{"compound": "Ge(100)-(2×1):H with one H per dimer Ge", "system": "ordered monolayer of the alkyne C6H10 (Ge-H* + R-C≡CH → Ge-CH=CHR*, R = butyl), 3.13 molecules/nm², 1 per cell", "method": "rev-vdW-DF2", "remark": "this kind of calculation missed its lab check", "monolayer thickness (from the uncoated surface's top atom to the molecules', not counting H) [Å]": 5.0}
{"compound": "hafnon (HfSiO4)", "system": "interstitial H, charge 0, spin 1/2, about C2 symmetry, nucleus: Hf with 8 O at 2.11 to 2.26 Å, 3.23 Å from the atom with the most spin, mean of 2 alike", "method": "DD-PBE0 on HSE06 geometries", "remark": "this charge is never the stable one; the isotropic part lacks core polarization", "isotropic ¹⁷⁷Hf hyperfine coupling a [MHz]": -2.79, "axial ¹⁷⁷Hf hyperfine coupling b (A∥ = a + 2b) [MHz]": 0.20}
{"compound": "amorphous InGaZnO4", "system": "O atom (bonded to 2 In, 1 Ga and 1 Zn; 3.12 Å from the defect) at an O vacancy holding one H (charge -1; as H on metal; the missing O was bonded to 2 Ga and 1 Zn; nearest metals Zn at 1.6 Å, Ga at 1.8 Å, Ga at 1.9 Å, Zn at 3.2 Å and In at 3.3 Å)", "method": "DFT-r2SCAN", "remark": "such values missed their lab check; a learned potential made the glass; it may ionize in a larger cell; metals trap two of the electrons, and in HSE06 such forms are almost never as stable as charge +1", "quadrupole coupling C_Q of ¹⁷O [MHz]": 2.19, "field-gradient asymmetry η": 0.82}
{"compound": "OH-terminated α-cristobalite SiO2(101), 4.9 single SiOH/nm²", "system": "reaction O-H* + MgCp2 → O-Mg(C5H5)* + CpH (first ligand exchange), surface cell area 1.63 nm²", "method": "HSE06-D3(BJ)//r2SCAN+rVV10", "remark": "r2SCAN+rVV10 missed its lab check on barriers", "activation barrier (from the adsorbed state) [eV]": 0.42, "transition-state energy (relative to the separated reactants) [eV]": -0.50, "reverse barrier (from the adsorbed products) [eV]": 0.56, "overall barrier (largest rise from any state to a later one, desorption included) [eV]": 0.64}
{"compound": "NiSi", "space_group": "Pnma", "system": "interstitial Cl, Cl_Si plus the kicked-out Si atom, p_Cl2 = 1 bar, competing compounds not considered", "method": "RPBE on rescaled r2SCAN geometries", "remark": "not checked against measurements; the small cell strains the interstitial, raising its energy", "log10 of the solubility in Cl atoms per host atom (100 °C)": -66.8, "log10 of the solubility in Cl atoms per host atom (400 °C)": -39.0, "log10 of the solubility in Cl atoms per host atom (800 °C)": -26.1}
{"compound": "gas-phase dissociative electron attachment e⁻ + Ta(NEtMe)2 → Ta(NEtMe) + NEtMe⁻", "method": "PBE0-D3(BJ)//ωB97X-D3(BJ)", "remark": "not checked against measurements", "thermochemical threshold energy at 0 K [eV]": 3.40}
{"compound": "reaction MoBr* + H* → Mo* + HBr* on Si-terminated Mo5Si3(110)", "method": "rev-vdW-DF2", "remark": "the saddle is mainly another motion than the bond's breaking", "Mo-Br distance in the transition state (breaking bond) [Å]": 5.77, "Br-H distance in the transition state (forming bond) [Å]": 1.46, "magnitude of the transition state's imaginary frequency (rigid slab) [cm-1]": 170, "net Bader charge on the adsorbate in the transition state [e]": -0.03, "zero-point correction to the forward barrier [eV]": -0.04}
{"compound": "Mo(110) bearing 3.6 terrace O per nm²", "system": "etch step *MoO + *O → MoO2(g) (the Mo is an adatom, and takes O from the terrace), surface unit cell of 1.12 nm²", "method": "rev-vdW-DF2//r2SCAN+rVV10", "remark": "not checked against measurements", "reaction energy (to the adsorbed products, before desorption) [eV]": -0.18}
{"compound": "In3AlAs4", "space_group": "P-43m", "system": "interstitial Si, atomically ordered alloy", "method": "r2SCAN+rVV10 with HSE06 band edges", "remark": "a charge may not be stable; a lower state may be missing; the guest may have taken a host atom's site; a further charge may be stable", "highest stable charge [e]": 4}
{"compound": "β-Ga2O3", "system": "substitutional F on the O site, O site (3 × Ga, 1.84–1.94 Å), q = +1", "method": "DFT-r2SCAN", "Bader charge of Ga (one atom 1.9 Å from the defect's centre) [e]": 1.94, "Bader charge of Ga (mean over 2 atoms 2.2 Å from the defect's centre) [e]": 2.00, "Bader charge of O (one atom 2.7 Å from the defect's centre) [e]": -1.30, "Bader charge of O (mean over 2 atoms 2.8 Å from the defect's centre) [e]": -1.29, "Bader charge of O (mean over 4 atoms 2.9 Å from the defect's centre) [e]": -1.29, "Bader charge of O (mean over 4 atoms 3.0 Å from the defect's centre) [e]": -1.29}
{"compound": "free-standing HfO2 slab (parent phase: polar orthorhombic Pca21, orientation: (110), cation layers: 8)", "system": "polar axis: c, adsorbate: O as peroxide, atoms added per face per cell: 1, cell area: 36 Å²", "method": "one-shot HSE06 on r2SCAN+rVV10 orbitals and geometries", "remark": "not checked against measurements; the k-mesh can miss a band edge", "electron affinity (from the bulk band edge, face with the higher vacuum level) [eV]": 3.04, "electron affinity (from the bulk band edge, face with the lower vacuum level) [eV]": 1.21}
{"compound": "gaseous Cu(nacnac)(NH3)", "system": "name: ammine(N,N'-dimethyl-2,4-pentanediiminato)copper", "method": "B2GP-PLYP-D3(BJ)//ωB97X-D3(BJ)", "remark": "not checked against measurements; spin-contaminated", "vertical ionization energy [eV]": 6.25, "adiabatic ionization energy [eV]": 6.14}
{"compound": "prereaction complex for the ligand exchange TaCl5(g) + AlH(CH3)2(g) → TaHCl4(g) + Al(CH3)2Cl(g)", "system": "multiplicity: singlet", "method": "ωB97M-V//ωB97X-D3(BJ)", "remark": "not checked against measurements", "enthalpy at 298 K relative to the separated reactants [kJ/mol]": -76.8}
{"compound": "C dangling bond (backed by three C, a C on a Si site of the top layer) with added Cl near the interface of SiO2 on the polar faces of 4H-SiC (model 4)", "system": "d = 1.1 Å into 4H-SiC, interface 1: SiO2/Si-face 4H-SiC(0001)", "method": "DFT-r2SCAN", "remark": "one site in one model; shallow levels aren't counted; a lower structure may be missing", "stable charge across the gap of 4H-SiC [e]": 0.00}
{"compound": "decomposition of surface-bound SiHCl3 to surface-bound SiHCl2 and chlorine adatom on Ir(111)", "method": "harmonic transition-state theory on RPBE//rev-vdW-DF2", "remark": "it probably has a faster way to split; the saddle is mainly another motion than the bond's breaking", "log10 of the backward rate constant in s⁻¹ (300 °C, per site at unit coverages)": -3.1, "log10 of the reaction probability per collision from the gas (300 °C)": -16.4}
{"compound": "pristine W(110)", "system": "reaction [S]* + Mo(C6H6)2 → [S]Mo(C6H6)* + C6H6 at a full inhibitor layer of butanethiol (bound by BuSH → C4H9* + S* + ½ H2; 2.7 per nm²), 1.48 nm² slab cell, gas phase at 10 Pa", "method": "transition-state theory on optB88-vdW//r2SCAN+rVV10", "remark": "not checked against measurements; an unconfirmed saddle; with estimated vibrations", "log10 of the rate constant of the reaction from the adsorbed state in s⁻¹ (250 °C)": -7.9}
{"compound": "amorphous Si3N4 with 4.3 NH2 and 4.3 NH per 100 Å² of surface", "system": "reaction [C5H9O2]* + Hf(NMe2)4 → NMe2* + [C5H9O2]Hf(NMe2)3 (Hf(NMe2)4 = tetrakis(dimethylamido)hafnium) at a full inhibitor layer of pivalic acid (bound by tBuCOOH + NH2* → C5H9O2* + NH3; 3.4 per nm²), less one molecule per cell,, 1.16 nm² slab cell, gas phase at 10 Pa", "method": "transition-state theory on HSE06-D3(BJ)//r2SCAN+rVV10", "remark": "not checked against measurements; from a constrained structure, not a true saddle; its edge-sharing tetrahedra may be unusually reactive; one patch of a glass that a learned potential made; the final products' energy is unknown; the slab has a lower form; with estimated vibrations", "log10 of the net rate per site in s⁻¹, ignoring competing reactions (150 °C)": -43.6, "log10 of the net rate per site in s⁻¹, ignoring competing reactions (250 °C)": -36.6, "log10 of the net rate per site in s⁻¹, ignoring competing reactions (350 °C)": -31.8}
{"compound": "bilayer HfSe2 (antiparallel, AbC AcB stacking)", "system": "stacking read from the bottom up, capitals denote anions, electrostatically doped in a symmetric double-gate geometry, carrier temperature 300 K, ions clamped", "method": "rev-vdW-DF2 with spin-orbit coupling", "remark": "not checked against measurements", "share of the carriers on layer 1 from the bottom with 3×10¹³ holes per cm²": 0.56, "share of the carriers on layer 2 from the bottom with 3×10¹³ holes per cm²": 0.44, "share of the carriers on layer 1 from the bottom with 1×10¹³ holes per cm²": 0.63, "share of the carriers on layer 2 from the bottom with 1×10¹³ holes per cm²": 0.37, "share of the carriers on layer 1 from the bottom with 0.3×10¹³ holes per cm²": 0.72, "share of the carriers on layer 2 from the bottom with 0.3×10¹³ holes per cm²": 0.28}
{"compound": "PbZrO3 in its perovskite form", "system": "SG R3c, relaxed to stress = 0, a_pc ≤ b_pc ≤ c_pc, 1 domain, 0 K, const. strain", "method": "r2SCAN+rVV10 with PBEsol's Born charges and ε∞", "remark": "not checked against measurements; the cell is polar, so this may be a frozen ferroelectric's response", "static permittivity along a": 75.4, "static permittivity along b": 75.4, "static permittivity along c": 74.0}
{"compound": "CH3CH(CH3)NC(CH3)NC(CH2)CH3* → CH3C(CH2)NC(CH3)NC(CH3)CH3* + H* step on the Ni-terminated δ-Ni2Si(100) slab (axes b < a < c)", "method": "rev-vdW-DF2", "remark": "not checked against measurements", "reaction energy (each species adsorbed separately) [eV]": 0.36}
{"compound": "orthorhombic Sb2Se3", "system": "substitutional H on the Se site, Wyckoff position 4c, coordinated by 3 Sb at an average distance of 2.87 Å, most favourable growth conditions, Δμ_H = -0.71 eV and Δμ_Se = -0.48 eV relative to the elemental phases", "method": "r2SCAN+rVV10 with HSE06 band edges", "remark": "not checked against measurements", "formation energy with Fermi level at valence band top (charge +1) [eV]": 0.81, "formation energy with Fermi level at valence band top (charge 0) [eV]": 1.89, "formation energy with Fermi level at valence band top (charge -1) [eV]": 2.77, "formation energy with Fermi level in mid gap [eV]": 1.52}
{"compound": "hydroxylated monoclinic ZrO2(-111), with 4.5 bridging OH per nm²", "system": "reaction O-H* + butanal → O-(butanal·H)*, 1.33 nm² cell, gas at 10 Pa", "method": "transition-state theory on optB88-vdW//r2SCAN+rVV10", "remark": "r2SCAN+rVV10 missed its lab check on sticking probabilities; includes a rearrangement of the surface", "log10 of the rate constant of the reaction from the adsorbed state in s⁻¹ (250 °C)": 5.1}
{"compound": "Al2O3 on the As-terminated In0.5Ga0.5As(001) surface", "system": "As atom (bonded to 1 Ga at 2.49 Å, 1 As at 2.50 Å and 1 In at 2.63 Å; 0.0 Å from the defect's centre; 1.0 Å into the In0.5Ga0.5As from the interface) at an As dangling bond (backed by one As, one Ga and one In) (charge -1; 1.0 Å into the In0.5Ga0.5As from the interface) in a stack", "method": "r2SCAN ΔSCF on HSE06 geometries", "remark": "atoms' shifts narrowly missed their lab check; one small model of the interface; the alloy is an ordered stand-in", "core-level As 3d binding-energy shift (relative to the mean line inside the In0.5Ga0.5As without the defect) [eV]": -0.22}
{"compound": "a-InGaO_x (In:Ga = 3:1)", "method": "DFT-HSE06", "remark": "a learned potential made the glass; not checked against measurements", "mean electron effective mass [m_e]": 0.230}
{"compound": "wurtzite AlN containing 16.7 at.% lutetium relative to total cations", "system": "(0001) film, in-plane biaxial strain +1%, a single quasi-random Al40Lu8N48 configuration", "method": "DFT (LDA)", "remark": "the same calculation in r2SCAN+rVV10 missed its lab check", "optical permittivity perpendicular to c": 4.98, "optical permittivity along c": 5.19}
{"compound": "bare (110) face of InP", "system": "O atom (bonded to H and C, and to In of the surface) of intact adsorbed MeOH, 0.68 nm⁻² coverage", "method": "PBEsol ΔSCF on r2SCAN+rVV10 geometries", "remark": "its lab check passed, but had no case like this", "core-level O 1s binding energy (from the vacuum level of the adsorbate-free surface, calibrated to one measured line) [eV]": 538.24}
{"compound": "c-Si", "system": "interstitial Ti, charge state +1, 3 unpaired electrons, free-carrier scattering neglected, defect concentration 1 × 10²⁰ cm⁻³", "method": "HSE06 (partly with r2SCAN force constants) + T-matrix and Boltzmann transport", "remark": "the same calculation in r2SCAN missed its lab check on dopants that give free carriers; leaves out scattering by the defect's spin or reorientation", "lattice thermal conductivity at 300 K (free paths limited by boundaries to 20 nm) [W/(m K)]": 13.4, "lattice thermal conductivity at 300 K (free paths limited by boundaries to 100 nm) [W/(m K)]": 27.1, "lattice thermal conductivity at 300 K (free paths limited by boundaries to 1000 nm) [W/(m K)]": 49.0}
{"compound": "one Li atom on unsupported 1H-MoS2 monolayer with three S columns removed around a single ring", "method": "HSE06+rVV10 on r2SCAN+rVV10 geometries", "remark": "not checked against measurements", "barrier to pass through the sheet from where it lands [eV]": 2.49}
{"compound": "the reaction SiHN(CH3)2* → N(CH3)2* + SiH* on Si-terminated HfSi(210) (axes b < c < a)", "method": "optB88-vdW//rev-vdW-DF2", "remark": "the same calculation in rev-vdW-DF2 missed its lab check", "activation barrier from the adsorbed reactant [eV]": 0.95}
{"compound": "gas-phase MoH(CO)5 fragmenting into Mo(CO)5 and atomic hydrogen", "method": "ωB97M-V//ωB97X-D3(BJ)", "remark": "not checked against measurements", "bond dissociation energy at 0 K [eV]": 1.73}
{"compound": "gaseous ZrO", "system": "name: zirconium monoxide", "method": "ωB97M-V//ωB97X-D3(BJ)", "remark": "a ground state's spin is unsure; spin-contaminated", "electronic energy of the triplet relative to the singlet [eV]": 0.13}
{"compound": "β-ZrNiH", "space_group": "Cmcm", "system": "r²SCAN meta-GGA geometry, axes labelled b, c, a from longest to shortest", "method": "HSE06 + Boltzmann transport with a constant mean free path", "remark": "not checked against measurements", "transverse orbital magnetoresistance Δρ/ρ (averaged over three axes, with field times mean free path at 100 T nm) [%]": 1.2, "transverse orbital magnetoresistance Δρ/ρ (averaged over three axes, with field times mean free path at 1000 T nm) [%]": 31, "longitudinal orbital magnetoresistance Δρ/ρ (averaged over three axes, with field times mean free path at 100 T nm) [%]": 0.70, "longitudinal orbital magnetoresistance Δρ/ρ (averaged over three axes, with field times mean free path at 1000 T nm) [%]": 13}